DFT results

With r²SCAN, we obtain for Mo_V in Ti2VCN2 [I4/mmm] (1/5 substitution) a DOS within ~0.4 eV of E_F of 0.410 states/eV per atom.

Calculations on the (11-20) surface of Ti4SiC2As [P-6m2] (6.2 Å film) with SevenNet-l3i5 (machine-learned potential) yield a surface energy per unit area of 2.0 J m⁻².

With PBEsol+DMFT, we obtain for an atomically thin sheet of CrTe2I [C2/m] (number of layers: 1) a largest lasting magnetic moment of any d shell in the paramagnetic regime of 3.472 μB and a largest equal-time local magnetic moment of any d shell of 3.669 μB.

Calculations on NiPdAl2Pb2 [P-4m2] with RPA@r2SCAN yield a ΔE_mix vs. F-43m NiAlPb and F-43m PdAlPb of -3.599 meV atom⁻¹.

With GGA-PBEsol, we obtain for the (100) surface of SrPt2ZnGe [I-4m2] (10.8 Å film) a surface energy per unit area of 1.1 J m⁻².

With HSE06+D3, we obtain for an atomically thin sheet of ordered Hf0.6Ti0.4Se2 [C2/m] (number of layers: 1) an energy of cleavage of 0.3 J m⁻².

With HSE06, we obtain for the (111) surface of CaTl3 [Pm-3m] (5.5 Å film) (remark: doubtful) a DOS within ~0.2 eV of E_F of 0.411 states/eV per atom.

With LDA (VWN), we obtain for Ag_In in Rh3In3Ga [R-3m] (16.7% Ag-doped) a DOS within ~0.4 eV of E_F of 0.474 states/eV per atom.

Calculations on KLi2AsBr6 [R-3] with r²SCAN (remark: doubtful) yield an average electron effective mass of 0.98 m_0.

With LDA, we obtain for Cd_Al (next to 8 Al and 2 Ga) in ordered Al0.5Ga0.5 [Amm2] (1/15 substitution) a DOS within ~0.4 eV of E_F of 0.373 states/eV per atom.

With GGA-PBEsol, we obtain for neutral V_Zr in ZrNi5Al4 [P4/mmm] (40-atom simulation cell, with respect to the elemental phases) a defect formation energy of 2.6 eV.

Calculations on the (11-20) surface plane of PtPdNi2 [R-3m] (8.0-Å-thick slab) with GGA-PBEsol yield a calculated E_gap of 0.0 eV.